DFT results

Crystal & Space group & System & Functional & Work function [eV] \\
\hline
yttrium germanide Y2Ge3 & Immm & (001) slab, film thickness 4.2 Å & BEEF-vdW & 2.75 \\
Mo-Pt-Cu compound MoPt2Cu & P4/mmm & (110) slab, film thickness 5.8 Å & DFT (PBEsol) & 5.06 \\